First-principles data

RPBE//rev-vdW-DF2 run on cyclic surface species [C(C(C)(CH3))CCC(CH2)CHCH] on Ru(0001) (remark: the same calculation in rev-vdW-DF2 missed its lab check) finished: formation energy referenced to gas-phase CH4 and H2 = 12.30 eV